- manganese niobium vanadium oxide MnNbVO₆ (space group Cm, no. 8), at a temperature of 300 K: r2SCAN+U third-order force as a percentage of the second-order force for classical thermal displacements 15, percent of heat-carrying phonon scattering due to four-phonon processes 11, percentage contribution of tunneling to thermal conductivity 22